DFT results

A nearest-neighbor As_Si–Vac_Si pair in Si (global-minimum configuration found for each charge state) was studied in hybrid DFT (HSE06) (remark: the spin is unsure), where its (0/-1) charge transition level above the VBM at -1.5% hydrostatic volume change equals 0.728 eV, its (0/-1) charge transition level above the VBM at +1.5% hydrostatic volume change equals 0.863 eV, its Ev-referenced 0/-1 charge-state transition energy at +2% biaxial strain in the (001) plane, most favourable orientation equals 0.679 eV and its defect level E(0/-1) − Ev in the most stable orientation, uniaxially stressed along [110] to +1% strain equals 0.768 eV.
A vacancy of O next to interstitial H in monoclinic HfO2 in P21/c (in its lowest form at each charge) was studied in hybrid DFT (HSE06) (remark: the supercell may bias an open shell's anisotropy; not checked against measurements), where its (-1/-2) charge transition level above the VBM at -1.5% hydrostatic volume change equals 5.494 eV, its (-1/-2) charge transition level above the VBM at +1.5% hydrostatic volume change equals 5.421 eV, its (-1/-2) charge transition level above the VBM at -2% biaxial strain in the (001) plane equals 5.637 eV, its (-1/-2) charge transition level above the VBM at +2% biaxial strain in the (001) plane equals 5.296 eV, its Fermi level above EV at which the stable charge state changes between -1 and -2, at -1% strain under uniaxial stress along [100] equals 5.485 eV and its Fermi level above EV at which the stable charge state changes between -1 and -2, at +1% strain under uniaxial stress along [100] equals 5.411 eV.
A nearest-neighbor As_Si–F_C pair in 4H-SiC (global-minimum configuration found for each charge state) was studied in hybrid DFT (HSE06) (remark: not checked against measurements), where its (+2/+1) charge transition level above the VBM at -1.5% hydrostatic volume change equals 2.018 eV, its (+2/+1) charge transition level above the VBM at +1.5% hydrostatic volume change equals 1.955 eV, its (+2/+1) charge transition level above the VBM at +2% biaxial strain in the (001) plane equals 1.799 eV, its defect level E(+2/+1) − Ev in the most stable orientation, uniaxially stressed along [100] to -1% strain equals 1.981 eV and its defect level E(+2/+1) − Ev in the most stable orientation, uniaxially stressed along [100] to +1% strain equals 1.962 eV.